the gas-phase dissociative electron attachment e⁻ + Zr(CH2Ph)Cl3 → Zr(CH2Ph)Cl2 + Cl⁻ / ωB97M-V//ωB97X-D3(BJ) (remark: not checked against measurements) / thermochemical threshold at 0 K: 1.18 eV
gas-phase dissociative ionization e⁻ + GeH3Ph → GeH2Ph + H⁺ + 2 e⁻ / CCSD(T)//ωB97X-D3(BJ) (remark: not checked against measurements) / thermochemical threshold at 0 K: 17.14 eV
gas-phase ion-pair formation e⁻ + MoO2(NEtMe) → MoO2⁻ + NEtMe⁺ (rearranged) + e⁻ / B2GP-PLYP-D3(BJ)//ωB97X-D3(BJ) (remark: not checked against measurements) / thermochemical threshold at 0 K: 7.32 eV
the gas-phase dissociative electron attachment e⁻ + Si(OMe)3(StBu) → Si(OMe)2(StBu) + OCH3⁻ / B2GP-PLYP-D3(BJ)//ωB97X-D3(BJ) (remark: not checked against measurements) / thermochemical threshold at 0 K: 3.66 eV